Simulation summary

the (010) Ag2HgSiS3Te surface (Cm, #8) (7.9 Å thin film) was studied in DFT (r2SCAN), where its electron affinity equals 4.19 eV.

Sc6Te3S2 (C2, #5) was studied in r2SCAN+SOC, where its density of states within about 0.4 eV of the Fermi level equals 0.612 states/eV per atom.

GaTaO4 (Pnc2, #30) was studied in hybrid DFT (HSE06), where its lattice constant a equals 4.936 Å, its lattice constant b equals 4.634 Å, its lattice constant c equals 5.574 Å, its density equals 8.197 g/cm³, its mean distance to the nearest neighbour equals 1.926 Å and its shortest distance between two atoms equals 1.898 Å.

the (110) CsUAuSe3 surface (Cmcm, #63) (8.0 Å thin film) was studied in DFT (r2SCAN), where its ionization potential equals 4.57 eV.

The v_C^× defect in Ti4C2AsSe (P-6m2, #187) (32 atoms/cell) was studied in v2-sregTM, where its density of states within about 0.4 eV of the Fermi level equals 0.488 states/eV per atom.

Within DFT (r2SCAN), the (010) TaNbMnB4 surface (Imm2, #44) (8.0 Å thin film) (remark: doubtful) is found to have a work function of 4.83 eV.

Within DFT (r2SCAN), the Pt_Ir defect in Ir (sublattice concentration 1/27) (remark: doubtful: it includes the strain energy of another functional's geometry) is found to have a substitution energy of 0.31 eV.

Within hybrid DFT (HSE06), the (010) Cd5ZnO6 surface (C2/m, #12) (9.8 Å thin film) is found to have a surface energy of 1.22 J/m2.

Co6ZrSi4 (P-6m2) was studied in DFT-LDA, where its density of states within about 0.4 eV of the Fermi level equals 0.657 states/eV per atom.

the (111) Cr2Pt6B surface (Fm-3m, #225) (13.8 Å thin film) was studied in PBEsol+DMFT, where its theoretical band gap equals 0.00 eV.

Within r2SCAN+D3(BJ)-ATM, the (10-10) Cu5In surface (P-62m, #189) (7.9 Å thin film) is found to have a surface energy of 1.87 J/m2.

The (11-20) surface of Y2HfN3 (P-3m1) (10.0 Å film) was studied in r2SCAN+SOC (remark: doubtful: it includes the strain energy of another functional's geometry), where its surface energy equals 2.51 J/m2.

Si3CGe2 (P3m1) was studied in GFN1-xTB (tight binding), where its density of states within about 0.4 eV of the Fermi level equals 0.105 states/eV per atom.

the (100) Ag2In3 surface (C2/m, #12) (13.5 Å thin film) was studied in DFT (r2SCAN), where its surface energy equals 0.43 J/m2.

Within BLYP, Se substituting for N in Al6C3N2 (R-3m) (1 in 8) (remark: doubtful: it includes the strain energy of another functional's geometry) is found to have a substitution energy of 3.63 eV.

Within DFT (r2SCAN), the Cd_Ga defect in Fr2AgGaF6 (Fm-3m, #225) (sublattice concentration 1/4) is found to have a net spin moment of the cell of 1 μB and a largest spin moment on one atom of 0.207 μB.